DFT results

## Ir$_{2}$GeSb [Pmc2$_{1}$, #26]
DFT (r2SCAN) results
quadrupole coupling size (Sb): 137 MHz
highest NQR line (Sb): 36.8 MHz

## MgHg$_{3}$Te$_{4}$ [Pmn2$_{1}$, #31]
r2SCAN+rVV10 results
field gradient Vzz (Mg): 0.024 ×10²¹ V/m²
field gradient's asymmetry (Mg): 0.00
quadrupole coupling size (Mg): 0.117 MHz
highest NQR line (Mg): 0.035 MHz

## Ba$_{8}$Ca$_{3}$Nb$_{5}$O$_{24}$ [I4/mmm, #139]
DFT (r2SCAN) results
hydrostatic bulk modulus: 118 GPa

## BiCuIrO$_{6}$ [Pc, #7]
r2SCAN+U results
volume: 11.8 Å³/atom

## La$_{2}$InSb [Cmcm, #63]
r2SCAN+rVV10 results
permittivity at 633 nm (ε1): 7.7
permittivity at 633 nm (ε2): 14

## Zr2Pd2Cu2InAl [P-4m2]
DFT (r2SCAN) results
resistivity times mean free path along worst axis: 20.1 ×10⁻¹⁶ Ω m²

## PdCu$_{2}$Zn$_{3}$ [P4/mmm, #123]
DFT (r2SCAN) results
nearest neighbours (Cu–Zn): 2.53 Å
nearest neighbours (Pd–Zn): 2.62 Å

## Co5PtS8 [F-43m]
DFT (r2SCAN) results
interband ε2 (0.5 eV): 33
interband ε2 (0.75 eV): 51
interband ε2 (1 eV): 22
interband ε2 (1.25 eV): 13
interband ε2 (1.5 eV): 14
interband ε2 (2 eV): 16

## Ba$_{2}$CuMn$_{2}$F$_{14}$ [C2/c, #15]
r2SCAN+U results
electron density of states mass: 5.6 m_e
effective density of conduction states at 300 K: 3.3e+20 per cm³
distance to the next conduction band of its spin: 0.00 eV
distance to the conduction bottom of the other spin: 1.05 eV
hole density of states mass: 20 m_e
effective density of valence states at 300 K: 2.2e+21 per cm³

## DyZnGa [P6$_{3}$/mmc, #194]
DFT (r2SCAN) results
remark: metallic, and in good metals electrons carry most of the heat
bulk over shear modulus: 1.29
longitudinal sound speed: 4.49 km/s
transverse sound speed: 2.77 km/s
mean sound speed: 3.06 km/s
Debye temperature: 336 K
minimum lattice thermal conductivity: 0.76 W/(m K)

## BiMn$_{2}$O$_{6}$ [P$\bar{3}$1m, #162]
r2SCAN+U results
largest spin moment within a sphere: 2.56 μB

## MnAlF$_{5}$ [Immm, #71]
hybrid DFT (HSE06) results
calculated band gap: 6.03 eV